DFT results

At the GFN1-xTB (tight binding) level, zinc-blende Si$_{0.5}$Ge$_{0.5}$ [F$\bar{4}$3m, No. 216] (ε_[111] = -2%, uniaxial) shows a strain-induced change in total energy of 3.540 meV per atom and a uniaxial stress (tension positive) of -2.473 GPa.
At the PET-OMAD-S (machine-learned potential) level, ordered SnS$_{0.5}$Te$_{0.5}$ [Pm, No. 6] (biaxially strained by +1.5% in the (010) plane) shows a cell volume per atom of 30 Å^3/atom.
At the PBEsol level, ordered Li$_3$OCl$_{0.5}$Br$_{0.5}$ [P4/mmm, No. 123] shows a static dielectric constant of 14.
According to PBE, Zn2Sn2C3 [R3m] has an electronic DOS in a window of about ±0.2 eV centered on the Fermi energy of 0.142 states/eV per atom.